Calculated properties

Compound	Space group	Functional	Vzz at the Ta nucleus [×10²¹ V/m²]	EFG asymmetry parameter η at the Ta site	Absolute value of the nuclear quadrupole coupling constant of tantalum [MHz]	Highest NQR transition frequency for Ta [MHz]	Vzz at the S nucleus [×10²¹ V/m²]	EFG asymmetry parameter η at the S site
Ta2La3N5S2	I4/mmm	DFT-r2SCAN	36.7	0.00	2816	603	2.10	0.00